{"formula": "CuAlTeSe", "sg": "I2_12_12_1", "xc": "r2SCAN meta-GGA", "me* (DOS) [m₀]": 0.18, "effective density of states in the conduction band at room temperature [cm^-3]": 2e+18, "CB1–CB2 separation [eV]": 1.15, "hole mass [m₀]": 0.80, "density-of-states mass md* for holes [m₀]": 1.4, "effective valence band density of states (300 K) [cm^-3]": 4.3e+19}
{"formula": "CoPtF6", "sg": "R-3", "xc": "r2SCAN+U", "me* (DOS) [m₀]": 7.1, "effective density of states in the conduction band at room temperature [cm^-3]": 4.7e+20, "separation between the lowest conduction band and the next one of the same spin [eV]": 0.14, "separation between the spin-up and spin-down conduction band minima [eV]": 0.03, "hole mass [m₀]": 10, "density-of-states mass md* for holes [m₀]": 19}